| Formula | Case | Theory | Remark | log10(θ) at adsorption-desorption equilibrium for the intact molecule, 250 °C, reactions ignored |
|---|---|---|---|---|
| amorphous SiO2 with 4.1 OH per nm² | HfCl4 adsorbed on a full inhibitor layer of (3-aminopropyl)triethoxysilane (bound by APTES + H* → SiC7H18NO2* + C2H6O; 1.4 per nm²), 1.45 nm² cell, gas at 10 Pa | transition-state theory on HSE06-D3(BJ)//r2SCAN+rVV10 | not checked against measurements; one patch of a glass that a learned potential made; the slab has a lower form; with estimated vibrations | -5.4 |